{"formula": "TiMo2", "sg": "P-3m1", "case": "(10-10) surface, 7.6 Å film", "xc": "r2SCAN meta-GGA", "mean nearest-neighbour distance [Å]": 2.505, "film thickness (nucleus to nucleus) [Å]": 5.936, "shortest interatomic distance d_min [Å]": 2.426}
{"formula": "(010)-oriented Al2GaIn2As5 surface", "sg": "Imm2", "case": "8.3 Å film", "xc": "HSE06 hybrid DFT", "mean nearest-neighbour distance [Å]": 2.484, "film thickness (nucleus to nucleus) [Å]": 6.880, "shortest interatomic distance d_min [Å]": 2.422}
{"formula": "(100)-oriented Pt2GdSi2 surface", "sg": "P4/nmm", "case": "6.3 Å film", "xc": "DFT (PBEsol)", "mean nearest-neighbour distance [Å]": 2.526, "film thickness (nucleus to nucleus) [Å]": 4.400, "shortest interatomic distance d_min [Å]": 2.356}
{"formula": "PbFeO3", "sg": "R-3", "case": "ultrathin sheet, 1 layer", "xc": "r2SCAN+rVV10", "mean nearest-neighbour distance [Å]": 1.978, "thickness t measured between outermost atomic centres [Å]": 4.464, "a-axis length [Å]": 5.051}